Computed values

## Fe-doped polar orthorhombic ZrO2 (Pca2₁) with Fe on 18.8% of cation sites and charge-compensating vacancies on 4.69% of O sites, mechanically free, single Zr26Fe6O61 SQS, monodomain, long axis as 1, polarization as 3, sign of P taken from the fluorite reference
r2SCAN+rVV10 results
remark: not checked against measurements
piezoelectric tensor component d33: -9.5 pm/V
piezoelectric tensor component d31: -5.9 pm/V
piezoelectric tensor component d32: -7.6 pm/V
piezoelectric tensor component d15: 0.3 pm/V
piezoelectric tensor component d24: 19.8 pm/V
d33,f of a substrate-clamped film along the c axis: -12.41 pm/V

## sphalerite (zinc(II) sulfide), As(S) center
r2SCAN with HSE06 band edges results
remark: this method missed its lab check
highest stable charge q: 1 e
lowest value of q among the stable charge states: -1 e

## Ga2O3 in the amorphous phase, O atom (of a hydroxyl; neighbours Ga at 1.85 Å (which has 4 O), Ga at 1.94 Å (5 O); H at 1.008 Å; 1.01 Å from the defect) at interstitial H (charge +1; as a hydroxyl; nearest metals Ga at 2.2 Å, Ga at 2.3 Å, Ga at 2.6 Å, Ga at 2.9 Å and Ga at 2.9 Å)
LAK ΔSCF on r2SCAN geometries results
remark: a learned potential made the glass; includes a lasting rearrangement of the glass; without the cell's charged background, about 0.2 eV higher per unit of positive charge
ΔEB(O 1s) with respect to the pristine-film O average: 0.84 eV

## clean Ru(0001) surface, reaction C5H14NSi* + H2 → SiMe3(NMe2) + H* at a full inhibitor layer of (dimethylamino)trimethylsilane (bound by SiMe3(NMe2) → SiC5H14N* + ½ H2; 1.9 per nm²), cell footprint 1.57 nm², gas pressure set to 10 Pa
transition-state theory on r2SCAN+rVV10 results
remark: this method missed its lab check on layers' densities and losses
kB T² d ln k_des/dT for the gaseous product at 250 °C: 1.15 eV
log10 of the prefactor of desorption of the gaseous product in s⁻¹ at 250 °C: 18.6
decadic logarithm of the rate constant for release of the gaseous product from the surface in s⁻¹ at 250 °C: 7.5